Computed values

At the HSE06 on r2SCAN geometries level, a Ga atom (bonded to 4 O; 3.89 Å from the defect) at an O vacancy holding two H (charge +2; as one H on metal and a hydroxyl; the missing O was bonded to 2 In and 1 Ga; nearest metals Ga at 1.7 Å, In at 2.0 Å, In at 2.4 Å, Ga at 3.3 Å and Zn at 3.8 Å) in reduced-density amorphous InGaZnO$_{4}$ (ρ = 4.75 g cm⁻³) (remark: such values missed their lab check; a learned potential made the glass) shows a ⁷¹Ga quadrupole coupling C_Q (eQV_zz/h) of 25.6 MHz.